DFT results

When the reaction Ta((CH3)3CN)(NH3)* → Ta((CH3)3CN)* + NH3* on N-terminated ε-TaN(10-11) is calculated with rev-vdW-DF2 (remark: the barrier may be too low, as DFT didn't follow the whole path), the d_TS(Ta-N), breaking bond is 2.70 angstrom, the ν_imag of the transition state (magnitude, slab frozen) is 136 cm-1, the Bader charge on the adsorbate in the transition state (net) is -0.25 e and the ZPE correction to the forward barrier is -0.03 eV.